First-principles data

Calculations on a (11-20) slab of ordered Cd0.5Hg0.5S0.5Te0.5 (P3m1, #156) (4.4 Å thick film) with RPBE yield an EA of 3.1 eV. With DFT-LDA, we obtain for a (11-20) slab of HgSiN2 (P3m1, #156) (9.4 Å thick film) (remark: doubtful: the cells may differ in a second way, such as a distortion that only some of them made, so their differences needn't come from the stated change) an EA of 4.2 eV. With r2SCAN meta-GGA, we obtain for a (001) slab of indium niobate (P2/c, #13) (10.3 Å thick film) an EA of 3.9 eV. With DFT (PBEsol), we obtain for a (001) slab of yttrium niobate (P21, #4) (10.6 Å thick film) (remark: doubtful) an EA of 1.1 eV. Calculations on the (100) surface of Cd2ZnS2Se (I-4m2) (6.1 Å film) with DFT (PBEsol) yield an EA of 4.1 eV. Calculations on a two-dimensional structure of PtSSe (P-3m1, #164) (2L) with PBE+D3(BJ) yield an EA of 4.3 eV. With PBE+D3, we obtain for a two-dimensional structure of AlB3N4 an EA of 1.3 eV. Calculations on a two-dimensional structure of Sc6Se3Te2S4 with DFT (PBEsol) (remark: doubtful) yield an EA of 4.9 eV. Calculations on a (001) slab of Al4SiO8 (C2/m, #12) (7.4 Å thick film) with DFT (PBEsol) yield an EA of 4.1 eV. With DFT (PBEsol), we obtain for the (010) surface of SnGe5 (Imm2) (6.2 Å film, hydrogen-capped) an EA of 3.8 eV. With DFT (PBE), we obtain for a (100) slab of ordered K0.8Na0.2Cl (C2/m, #12) (19.1 Å thick film) an EA of 1.1 eV. Calculations on a (11-20) slab of BeHgCdTe3 (P3m1, #156) (4.5 Å thick film) with DFT (PBE) yield an EA of 3.5 eV.